Computed values

| formula | symmetry | case | theory | remark | magnetic moment [μ_B/atom] |
|---|---|---|---|---|---|
| Sr₂CoBiO₆ | #87 | - | r2SCAN-L | - | 0.0 |
| TiCo2P2 | I4/mmm | on the lattice of ZrCo2P2 | r2SCAN | - | 0.3 |
| HfCrNb2C4 | C2/m | spins alternating (110) planes | MS-PBEl | - | 0.0 |
| Ru6CoNi3 | P4mm | -3.6% biaxial strain in the (001) plane | SOGGA | - | 0.1 |
| GaCoF₆ | #148 | under 10 GPa pressure | MS0 | - | 0.5 |
| Fe6B3N2 | R-3m | at 6 GPa | OFR2 | doubtful | 0.4 |
| FeCoB2 | Pmc21 | - | mBEEF | - | 0.3 |
| Cr3Fe5 | Cmmm | +2% biaxial strain in the (001) plane | mBEEF | doubtful | 0.7 |
| CaMnO₂ | #123 | - | PBEsol | not the ground state | 0.8 |
| corundum-type V2O3 | R-3c | - | mBEEF | - | 0.8 |
| Co5Ni7 | C2/m | - | PBEsol | - | 1.1 |
| MoReS₄ | #187 | - | rev-vdW-DF2 | - | 0.1 |
| Ti3MoCo2 | P-3m1 | on the lattice of Ti3MoRh2 | BEEF-vdW | - | 0.1 |
| Pt2PdFe9 | P4/mmm | -0.5% uniaxial strain along [001] | TM | - | 2.1 |
| Mn₄NiC₂As | #187 | +1.6% (112̄0) biaxial strain, out-of-plane dimension fixed | r2SCAN | - | 1.5 |
| Co3IrN | Pm-3m | - | HSE12 | - | 1.4 |
| Gd₂AgZn | #123 | under biaxial strain of +1% in the (001) plane | r2SCAN | - | 3.8 |
| ScCrO₄ | #141 | initial space group I41/amd | PBEsol | - | 0.2 |
| TiMoReS6 | P3m1 | at 2 GPa | HISS | - | 0.1 |
| CoPt₆Sn | #123 | - | PBEsol+SOC | - | 0.4 |
| LaMnSbO6 | P312 | at 3 GPa | PBEsol | - | 0.3 |
| FePd8 | I4/mmm | - | r2SCAN | - | 0.7 |
| Cr5Ir | P4/mmm | -3% biaxial strain in the (001) plane | PBEsol | - | 0.0 |
| PbVNO2 | P4/mmm | on the lattice of PbTaNO2 | rSCAN | - | 0.0 |